First-principles data

TPSS run on CaMgGe (P4/nmm) (remark: doubtful: the gap is so narrow that the bands may be crossed or inverted) finished: computed min. direct gap = 0.169 eV
r²SCAN run on FeLaGe (I41md, no. 109) (remark: not the ground state) finished: magnetic moment = 0.9 Bohr magnetons per atom
r²SCAN run on Ca2Pd4SiGeSb2 (Amm2), on the lattice of Ca2Pd4SiGeAs2 finished: frequency of the lowest Γ-point optical mode (negative values denote imaginary frequencies) = 55.80 1/cm
GGA-PBEsol run on MgCd3HgS5 (R3m) (remark: doubtful) finished: one-third of the trace of the high-frequency dielectric tensor = 6.764, lattice thermal conductivity (κxx + κyy + κzz)/3 at room temperature = 3.304 W m⁻¹ K⁻¹, in-plane (⊥ c) lattice thermal conductivity at room temperature = 4.293 W m⁻¹ K⁻¹, c-axis component of the lattice thermal conductivity tensor at room temperature = 1.325 W m⁻¹ K⁻¹, isotopically pure lattice thermal conductivity κ_pure at room temperature, averaged over x, y and z = 3.396 W m⁻¹ K⁻¹, directionally averaged long-wavelength refractive index = 2.601